Simulation summary

| Formula | Space group | Case | Functional | Remark | Result |
|---|---|---|---|---|---|
| Ni₃Si | Pm3̄m, no. 221 | interstitial P, most stable site, P next to 6 Ni and 2 Si | r2SCAN meta-GGA | - | nearest P–Ni separation 2.01 Å; nearest P–Si separation 2.29 Å; d(P–nearest ideal Ni site) 1.32 Å |
| the aqueous cleavage of the Si-O bond of Si(C2H5)(CH3)2-OSiH3 (a cluster model of a silylated oxide or low-k film) by acid hydrolysis with H3O⁺ | - | 3 further explicit waters, etchant at 1 mol/L, an alternative to the lowest path found, associative path | ωB97M-V/C-PCM//B3LYP-D4 | this method missed its lab check; probably too high, as the hydronium must stay beside the bond | overall free-energy barrier ΔG‡ (25 °C, largest climb from the reactants or any earlier minimum) 97.7 kJ mol⁻¹ |
| Al₃Ru₂ | I4/mmm, no. 139 | Be diffusion by exchange with a vacancy, on Ru's site, paired with a vacancy of Ru | RPBE on r2SCAN geometries | the same calculation in r2SCAN missed its lab check | activation energy of diffusion at a fixed vacancy concentration 2.50 eV |
| am-Ga₂O₃ | - | O atom (bonded to 3 Ga at 1.84 to 1.88 Å), defect-free, quenched sample 7 | HSE06 on r2SCAN geometries | such values missed their lab check; a learned potential made the glass | ¹⁷O quadrupolar coupling constant C_Q 5.90 MHz |
| Os | P6₃/mmc, no. 194 | unsupported 0.65-nm-thick nanosheet with (0001) faces, made, 3 atomic layers, with 7.7 H atoms/nm² adsorbed in an ordered layer on the top face, 300 K, current along [1-100] | PBEsol + non-self-consistent spin-orbit coupling on rescaled r2SCAN geometries | not checked against measurements | conductance per unit width in the ballistic limit (Fermi energy shifted by -0.2 eV) 10.3 G₀/nm; conductance per unit width in the ballistic limit (Fermi energy shifted by -0.1 eV) 10.5 G₀/nm; conductance per unit width in the ballistic limit (Fermi energy shifted by +0.1 eV) 11.0 G₀/nm; conductance per unit width in the ballistic limit (Fermi energy shifted by +0.2 eV) 11.1 G₀/nm |
| cubic Y2O3 | Ia-3 | N on O's site next to a vacancy of O, charge +2, spin 1/2, about C1 symmetry, nucleus: O with 4 Y at 2.24 to 2.34 Å, 3.23 Å from the atom with the most spin | HSE06 hybrid DFT | - | principal component of A(¹⁷O) with the smallest absolute value 0.00 MHz; ¹⁷O principal hyperfine coupling constant (middle by magnitude) -0.07 MHz; largest-magnitude principal value of the ¹⁷O hyperfine tensor -5.00 MHz; A_iso^core(¹⁷O) 1.22 MHz |
| amorphous In-Ga-Zn-O (In:Ga:Zn = 5:1:3) | - | Zn atom (bonded to 5 O; 3.66 Å from the defect) at an O vacancy holding one H (charge +1; as H on metal; the missing O was bonded to 1 In, 1 Ga and 1 Zn; nearest metals Ga at 1.7 Å, Zn at 1.8 Å, In at 2.3 Å, Zn at 3.4 Å and In at 3.5 Å) | HSE06 on r2SCAN geometries | such values missed their lab check; a learned potential made the glass | ⁶⁷Zn NMR quadrupolar coupling parameter C_Q 20.8 MHz |
| c-BN | - | Ti-for-B substitution, charge -1, spin 1, about Td symmetry, nucleus: Ti with 4 N at 1.89 Å, part of the defect and with the most spin | r2SCAN on HSE06 geometries | transition-metal guests' couplings missed their lab check; the orbital term is left out, and may be large; in a test radical the isotropic part was over 25% off the all-electron value | A_dip(⁴⁷Ti) (A∥ = A_iso + 2A_dip) 0.00 MHz |
| aqueous [Ce(C6H5O7)(OH)(H2O)4]⁻ | - | distorted dodecahedral, doublet, ligand bound by 1 alcohol OH and 2 carboxyl O, protonated at coordinated alcohol O; ligand, in any protonation state: citrate | ωB97M-V/SMD//B3LYP-D4 with no outer waters | - | smallest Ce–O_carboxyl WBI 0.39; highest WBI among the bonds from Ce to the ligand's carboxyl O atoms 0.43; Wiberg bond order between Ce and the ligand's alcohol OH 0.31; WBO(Ce–OH) 0.67; smallest WBI between Ce and a coordinated water molecule 0.17; max. WBI(Ce–OH2) 0.27 |
| reaction Ru(CH3)Cp(CO)2* → Ru(CH3)(CO)2* + (Cp)* on Ru(0001) precovered with 10.1 O per nm² | - | 1.59 nm² cell | harmonic transition-state theory on RPBE//rev-vdW-DF2 | DFT didn't follow the whole path; may be too fast, as any rise to the separated fragments isn't counted; the reactant is unbound in this method, so this means little | base-10 logarithm of the forward reaction rate constant in s⁻¹ at 200 °C -0.1; base-10 logarithm of the forward reaction rate constant in s⁻¹ at 300 °C 2.5; base-10 logarithm of the forward reaction rate constant in s⁻¹ at 400 °C 4.3 |
| thermal ALD cycle W(CO)₆ / purge / H₂ / purge for W on W(110) | - | doses: 10 Pa for 2 s then 100 Pa for 10 s, with 5 s purges | a mean-field microkinetic model on rev-vdW-DF2 (worse than guessing on published processes) | this model missed its lab check; the model has no sink for the precursor's carbon, so any that stays limits growth; no growth of W; that may be false, as this functional puts deposition too far uphill | net growth per cycle (GPC) of W at 100 °C 0.00 atoms/nm²; net growth per cycle (GPC) of W at 200 °C 0.00 atoms/nm²; net growth per cycle (GPC) of W at 300 °C 0.00 atoms/nm² |
| cleavage of SiH(NH₂)₂-H at its Si-H bond by the HF₂⁻ anion in water, a cluster model of hydrogen-rich nitride or polysilazane | - | 3 further explicit waters, etchant at 1 mol/L, associative path | LC-ωPBE-D3(BJ)/SMD//B3LYP-D4 | this method missed its lab check | G(Int3) − G(separated reactants) at 25 °C (Int3: bond cleaved, new group on the centre) 17.8 kJ mol⁻¹; ΔG‡ of TS4 (H transfer) measured from the separated reactants at 25 °C 21.3 kJ mol⁻¹; Gibbs free energy change from the separated reactants to the product complex at 25 °C -103.5 kJ mol⁻¹ |